| Compound | Space group | Case | experiment | Method | Remark | Result |
|---|---|---|---|---|---|---|
| β-V2O5 | P21/m | +3% uniaxial strain along [010], other dimensions held | unstrained V2O5 (Pmmn): band gap 2.34 eV | HSE06+D3(BJ) | - | calculated energy band gap 2.70 eV |
| Cd5SSeTe3 | R3m | +4.5% biaxial strain in the (0001) plane, other dimensions held | - | DFT-HSE06 | - | calculated direct band gap 0.977 eV; strain energy per atom 34.80 meV/atom; mean in-plane normal stress in the tension-positive convention 3.723 GPa |
| Cr3Si-type PtMo3 | - | - | - | AM05 | - | D(E) averaged from about 0.2 eV below to about 0.2 eV above EF 1.017 states/eV per atom |
| titanium iron fluoride (Ti2FeF9) | No. 164 | - | - | DFT-PBEsol | - | magnetic moment 0.25 μB per atom |
| zirconium molybdenum tungsten oxide (ZrMoWO8) | No. 8 | - | - | revTPSS | - | calculated direct band gap 2.887 eV |
| tungsten molybdenum vanadium telluride (W2MoVTe8) | No. 156 | (0001) in-plane biaxial strain of -0.75% | - | DFT-HSE06 | - | highest spin moment of any atom 1.415 Bohr magnetons |
| CaPb2S3 | P-3m1 | on the lattice of CaSn2S3 | - | SevenNet-0 (machine-learned potential) | - | B0 63 GPa |
| magnesium tungsten oxide (Mg3WO6) | No. 146 | - | - | B1WC | - | average volume per atom 10.4 A^3/atom |
| WNi5Al4 | P4/mmm | - | - | PET-OMat-S (machine-learned potential) | - | elastic modulus C44 133.7 GPa; Voigt-Reuss-Hill Poisson ratio ν_VRH 0.319; longitudinal sound velocity vl (polycrystalline) 5.877 km s⁻¹; speed of sound (shear waves, polycrystal) 3.028 km s⁻¹; Debye temperature from elastic constants 438.0 K |
| SrClI | No. 12 | - | - | vdW-DF2 | doubtful | harmonic mean of the directional hole effective masses 1.958 m_e |
| TiPdAl | P63/mmc | - | - | DFT-HSE06 | - | calculated energy band gap 0.00 eV |
| cesium lutetium bismuth sulfide (Cs2Lu2Bi2S) | No. 139 | under uniaxial strain of +0.8% in the [100] direction | - | PET-OMat-S (machine-learned potential) | - | average volume per atom 38.8 A^3/atom |
| MgSbTe2Br | No. 12 | in the MgSbTe2I lattice | - | DFT-r2SCAN | - | avg. NN distance rNN 2.833 Å; Br-site bond length averaged over the 2 nearest neighbours 2.764 Å |
| TiWSSe3 | No. 12 | under 0.5 GPa | - | GFN1-xTB (tight binding) | - | D(E) averaged from about 0.4 eV below to about 0.4 eV above EF 0.769 states/eV per atom |
| C20H20S2 | P-1 | at 0.5 GPa | - | DFT (LDA) | doubtful | conduction-band effective mass 3.15 m_e |
| POF | No. 4 | under uniaxial strain of +1.2% in the [001] direction | - | HSE06+D3 | - | cell parameter a 4.747 Å; lattice parameter b 4.408 Å; lattice constant c 5.065 Å; D_calc 2.163 g cm⁻³; avg. NN distance rNN 1.593 Å; minimum distance from O to its nearest neighbors 1.605 Å |
| Mn2Fe3Co2Pt intermetallic | No. 12 | under uniaxial strain of +3.6% in the [001] direction | - | PET-OMat-S (machine-learned potential) | - | strain energy per atom 5.015 meV/atom; longitudinal stress in uniaxial tension (+) or compression (−) 3.502 GPa |
| Nb3VS10 | Pm | - | - | HISS | - | calculated energy band gap 1.82 eV |
| Ag2TeCl6 | No. 148 | (11-20) in-plane biaxial strain of -1% | - | HSE06+D3(BJ) | - | calculated energy band gap 3.44 eV |
| strontium palladium antimonide (SrPdSb) | No. 194 | - | - | PBEsol+SOC | - | D(E) averaged from about 0.2 eV below to about 0.2 eV above EF 0.908 states/eV per atom |
| Zr2PdSi2 | Immm | at 6 GPa | - | DFT-PBEsol | - | average volume per atom 16.1 A^3/atom |
| TiCo6Ge6 | P6/mmm | -1.5% uniaxial strain along [0001] | - | OFR2 | - | calculated energy band gap 0.00 eV |
| magnesium manganese telluride (MgMn3Te4) | No. 215 | - | - | PET-OMat-S (machine-learned potential) | not the ground state | formation energy per atom -0.29 eV per atom |
| Mo4Co3Pt3 intermetallic | No. 156 | - | - | DFT-PBEsol | - | average volume per atom 13.9 A^3/atom |